First-principles data

Within r2SCAN+rVV10, CaSn2Te3 in Immm is found to have a rms displacement at 298 K (Ca, a) of 0.113 Å, a rms displacement at 298 K (Ca, b) of 0.114 Å, a rms displacement at 298 K (Ca, c) of 0.115 Å, a rms displacement at 298 K (Sn, a) of 0.136 Å, a rms displacement at 298 K (Sn, b) of 0.140 Å and a rms displacement at 298 K (Sn, c) of 0.135 Å.
InGaS3 in Cmc21 was studied in r2SCAN+rVV10, where its mean on site force constant (In) equals 130 N/m, its mean on site force constant (Ga) equals 180 N/m and its mean on site force constant (S) equals 137 N/m.
Within DFT (r2SCAN), the Rh 3d level in Zr₃Rh₇Si₄ in C2/m, monoclinic (reference: rhodium, in space group 225) is found to have a binding energy from the Fermi level of 307.35 eV, a binding energy shift of 0.15 eV, an initial state part of the shift of -0.18 eV and a screening part of the shift of 0.33 eV.
Ba2Ca2P2O in I4/mmm (at 300 K) was studied in r2SCAN+rVV10, where its cubic forces at classical thermal displacements percent of harmonic equals 16, its four phonon percent of heat carrying phonons scattering equals 9 and its tunnelling percent of conductivity equals 4.
Within r2SCAN+rVV10, HfZr₃S₈ in R-3m, rhombohedral (T = 300 K) is found to have a lattice thermal conductivity within one 100 nm grain (a) of 5.1 W/(m K), a lattice thermal conductivity within one 100 nm grain (b) of 5.1 W/(m K) and a lattice thermal conductivity within one 100 nm grain (c) of 1.0 W/(m K).
olivine-type Er₂ZnS₄ was studied in DFT (r2SCAN), where its mean on site force constant (Er) equals 133 N/m, its mean on site force constant (Zn) equals 107 N/m and its mean on site force constant (S) equals 121 N/m.
Ge₄Te₃Se in R3m, rhombohedral was studied in r2SCAN+rVV10 and r2SCAN, where its electron Frohlich coupling equals 0.268, its electron polaron binding equals 4.9 meV, its electron polaron mass equals 0.31 m_e and its mean longitudinal polar phonon equals 18 meV.
Within DFT (r2SCAN), Y3ScO6 in Ia-3 is found to have a highest mode slope of 5.3 cm-1/GPa, a highest mode Gruneisen parameter of 1.36, a least Gruneisen parameter of modes from 50 cm-1 of -0.1 and a bulk modulus of 154 GPa.